Simulation summary

Formula, Symmetry, Case, Method, Remark, Result
triclinic Li4MoO8V2W, #2, -, TPSS, -, N(E) within ~0.4 eV of EF 0.384 states/eV per atom
TiMoN2, P-6m2, -, WC, -, N(E) within ~0.4 eV of EF 0.333 states/eV per atom
GaAlNAs, P3m1, "neutral Al vacancy, 36-atom cell", PBEsol, -, N(E) within ~0.4 eV of EF 0.124 states/eV per atom
orthorhombic NbPS, #71, "point defect S_P×, periodic cell with 30 atoms", PBE, doubtful, N(E) within ~0.4 eV of EF 0.536 states/eV per atom
monoclinic NbO8V3, #12, -, WC, -, N(E) within ~0.4 eV of EF 0.496 states/eV per atom; near-EF spin polarization 89.29 %; largest on-site spin moment 1.268 Bohr magnetons
monoclinic Cu3Ni3Sn2, #6, "point defect Cd_Sn (site 2 of 2), 12.5% Cd-doped", PBEsol, -, N(E) within ~0.4 eV of EF 0.527 states/eV per atom
orthorhombic MoNbS8W2, #25, "point defect Mo_W× (site 2 of 2), periodic cell with 24 atoms", PBE, -, N(E) within ~0.4 eV of EF 0.240 states/eV per atom
trigonal CHfN2Zr2, #156, "point defect P_N (next to 3 Hf and 3 Zr), 25% P-doped", rSCAN, -, N(E) within ~0.4 eV of EF 0.271 states/eV per atom